Calculated properties

Q: What does r2SCAN+D3(BJ) give for a neutral vacant Sc site (site 2 of 2) in tetragonal MgSc3Pd12 [P4/mmm, tetragonal] (32-site supercell)?
A: The density of states within about 0.4 eV of the Fermi level is 0.754 states/eV per atom.

Q: What does DFT-HSE06 give for Ge at the C position in alpha-Nb2C [Pnma, orthorhombic] (1 out of 8)?
A: The density of states within about 0.4 eV of the Fermi level is 0.289 states/eV per atom.